crystal, space group, case, method, result
WCuNi2, "I-4m2, no. 119", -, r2SCAN+rVV10, density of states within about 0.2 eV of the Fermi level 0.842 states/eV per atom; mean Fermi velocity 2.328 10⁵ m/s
ordered AlP0.5As0.5, "R-3m, no. 166", "(0001) biaxial strain, ε = +0.8%", DFT-HSE06, "density of states within about 0.2 eV of the Fermi level 0.242 states/eV per atom; energy relative to the unstrained cell 1.442 meV/atom; mean in-plane stress, positive in tension 1.577 GPa"